## single N-for-O substitution in amorphous-phase InGaZnO₄, at an O site originally bonded to Ga at 1.91 Å, In at 2.14 Å, In at 2.26 Å, In at 2.33 Å
r2SCAN results
remark: a learned potential made the glass; not checked against measurements, and a related check on crystals missed; one site in one model
reaction energy ΔE for V_O (charge 0) + ½N₂ → filled site (charge -1) with E_F at the conduction band minimum (negative if favourable): -0.02 eV
reaction energy ΔE for V_O (charge +2) + ½N₂ → filled site (charge -1) with E_F at the conduction band minimum (negative if favourable): 0.52 eV